First-principles data

2H-AlN, defect pair of Sc replacing Al and Y replacing Al (Sc_Al–Y_Al), charge -1, spin 1/2, about C1 symmetry, nucleus: Al with 4 N at 1.86 to 1.93 Å, 3.04 Å from the atom with the most spin by r2SCAN on HSE06 geometries (remark: the isotropic part lacks core polarization) → ²⁷Al isotropic hyperfine coupling constant 14.8 MHz, axial part b of the aluminum-27 hyperfine interaction (A∥ = A_iso + 2b) 7.22 MHz
corundum (Al₂O₃), defect pair of C replacing Al and Hf replacing Al (C_Al–Hf_Al), charge +1, spin 1/2, about C3 symmetry, nucleus: Al with 6 O at 1.77 to 2.21 Å, 3.0 Å from the atom with the most spin, mean of 3 alike by hybrid DFT (HSE06) (remark: this charge is never the stable one; the isotropic part lacks core polarization) → ²⁷Al isotropic hyperfine coupling constant 6.32 MHz, axial part b of the aluminum-27 hyperfine interaction (A∥ = A_iso + 2b) 1.12 MHz